First-principles data

crystal & system & functional & remark & result \\
\hline
single Ni adatom on Rh(111) with both in-plane lattice constants reduced by 3% & - & transition-state theory on RPBE with PBEsol's prefactor & not checked against measurements; functionals disagree on its spin & adatom hop rate per path along the easy diffusion direction at 25 °C 9.7e+09 s⁻¹; adatom hop rate per path along the easy diffusion direction at 100 °C 3e+10 s⁻¹; adatom hop rate per path along the easy diffusion direction at 250 °C 1e+11 s⁻¹ \\
WO2Cl2 adsorbed on the silicon-terminated (112) face of tetragonal WSi2 already covered with 8.0 chlorine atoms per square nanometer & A = 1.24 nm² & RPBE//rev-vdW-DF2 & the same calculation in rev-vdW-DF2 missed its lab check on clean surfaces; the surface itself rearranges; the layer rearranges into a higher form than its reference, and a lower one may exist; an adsorbed state may be short-lived; the layer has a lower arrangement that the search missed; may include a further rebuilding of the surface & E_ads (negative if bound) 2.18 eV \\
Si0.5Ge0.5(100)-(2 × 1) with singly H-capped dimer atoms and 6.5 × 10¹⁴ cm⁻² of added O & recoil ejection of SiO from the surface, kick away from the surface along its normal, on SiO as a whole incl. bridging ligands, 1 Si-Ge, 2 Si-O and 1 O-Si anchoring bonds, Si 2.45 Å below the topmost atom, 1.22 nm² cell, 0 K & r²SCAN & Bader's method divides the host's own bonds unreliably & pre-kick Bader charge of the kicked Si 2.58 e; mean Bader charge on the bonded Ge neighbors before the kick -0.01 e; mean Bader charge on the bonded Si neighbors before the kick 3.07 e \\
vapor-phase conversion of Ir(CH2CHCH2)(CO)3 into IrH(CH2CHCH2)(CH3O)(CO)3 via CH3OH oxidative addition & - & transition-state theory with Eckart tunneling on ωB97M-V//ωB97X-D3(BJ) & this method missed its lab check on rates; may be far slower at low pressure & log₁₀ reaction probability per collision (100 °C, high-pressure limit) -31.0; log₁₀ reaction probability per collision (200 °C, high-pressure limit) -25.6; log₁₀ reaction probability per collision (300 °C, high-pressure limit) -22.0; log₁₀ reaction probability per collision (400 °C, high-pressure limit) -19.4 \\
pristine Ir(111) & Co atom (in C11H10Co2O5; bonded to 5 C and Co) of the adsorbed product of the step CCTBA → CO* + C11H10Co2O5* (CCTBA dissociates at its Co-C bond), at a coverage of 0.98/nm² & RPBE ΔSCF on r2SCAN+rVV10 geometries & its lab check passed, but had no case like this; its calibration, in a metal, may not carry over; the product may have lower forms; a charge-transfer final state, so the main line may lie higher; less sure for a transition metal in a compound & binding energy of the Co 2p3/2 photoemission line (zero at the Fermi level, calibrated using one measured line) 779.70 eV \\
the reaction AlH2(dmap)* → AlH(dmap)* + H* on Al-terminated NiAl(100) & dmap: 1-dimethylamino-2-propoxide & rev-vdW-DF2 & this method missed its lab check & barrier height from the adsorbed reactant to the transition state 0.53 eV; E_a,app (from the gas-phase reactant) -2.73 eV \\
monoclinic HfO2 & S_O–V_O pair, first O site 3-coordinate by Hf, mean 2.08 Å, second O site 3-coordinate by Hf, mean 2.08 Å, spin-only moments 1 μB (charge +1) and 0 μB (charge 0), charge 0 in a higher-lying local minimum & DD-r2SCAN & the host also self-traps holes; such values missed their lab check & vertical photoluminescence energy for hole capture at charge 0 4.04 eV; vertical optical transition energy for hole ionization at q = +1 5.87 eV \\
sphalerite-type ZnS(110) with one H2S per topmost Zn, of which one third are split into SH and H & etch step *Zn + *SH + HCl(g) → *Zn-Cl + H2S(g) (HCl turning SH into H2S), cell area 1.22 nm² & HSE06-D3(BJ)//r2SCAN+rVV10 & not checked against measurements; the reference surface relaxed to a lower form & reaction barrier with respect to the adsorbed reactant 0.47 eV; ΔE_TS (relative to the separated reactants) 0.10 eV; reverse barrier from an intermediate 0.04 eV \\
Si(100)-(2×1), with one H on each dimer atom & band of the N-C stretch of CH2 bonded to C and N (mixed with the N-C stretch of CH3 bonded to N; the higher in wavenumber of 2 such; 3 modes per cell) at the reacting site after the step Si-H* + Hf(NEtMe)4 → Si-Hf(NEtMe)3* + HNEtMe, 1.2 nm² cell & PBEsol & not checked against measurements; the product may have lower forms & absolute IR intensity A per cell (E-field perpendicular to the surface) 8.6 km/mol \\
AlClI* → AlCl* + I* step on the (001) face of Al/Cu-terminated η2-CuAl, indexed with b < c < a & - & r2SCAN+rVV10//rev-vdW-DF2 & this method puts whole depositions too far uphill & ΔE_r (each adsorbed species calculated separately) 0.11 eV \\
clean monoclinic WO3(001) & ordered monolayer of the carboxylic acid C7H5F9O2 (R-COOH → RCOO* + H*, R = 1H,1H,2H,2H-perfluorohexyl, H* on a surface anion), 2-molecule cell, 3.69 molecules/nm² & rev-vdW-DF2 & this kind of calculation missed its lab check; such changes were mostly too negative; protons moved, so the layer isn't quite the equation's product & work function shift ΔΦ on coating (vacuum-level step, excluding band bending) -0.65 eV \\
hydrogenated amorphous silicon carbon nitride (SiCN:H) with 21 at.% H (model composition Si46N32C26H28) & reaction Si-C + HCl → Si-Cl + H-C of one molecule with one Si-C bond, at one 1.96 Å bond picked for a low transition state and as typical, with the attacked Si bonded to 2 N and 2 C, and the leaving C to 1 H and 3 Si at angles of 106°, 114° and 120° to the bond, at the transition state & r2SCAN+rVV10 & the glass is a bond-switching model & Bader charge on the attacked Si atom 2.84 e; leaving C Bader charge -1.73 e; Bader charge on the Cl atom of the molecule -0.64 e; q_Bader(transferred H) 0.25 e \\